| Crystal | Case | Theory | Remark | E$_{a}$(molecular desorption, 250 °C) in the Arrhenius rate law [eV] | log10 of the attempt frequency for molecular desorption in s⁻¹ at 250 °C | Common logarithm of k$_{des}$ in s⁻¹ for the molecularly adsorbed species leaving intact at 150 °C | Common logarithm of k$_{des}$ in s⁻¹ for the molecularly adsorbed species leaving intact at 250 °C |
|---|---|---|---|---|---|---|---|
| a-HfO$_{2}$ with an OH site density of 6.7 sites/nm² | ZrCl4 adsorbed on a full inhibitor layer of aniline (bound by aniline + OH* → C6H6N* + H2O; 4.2 per nm²), 1.19 nm² surface unit cell | transition-state theory on r²SCAN+rVV10 | not checked against measurements; one patch of a glass that a learned potential made; with estimated vibrations | 0.67 | 18.9 | 10.9 | 12.4 |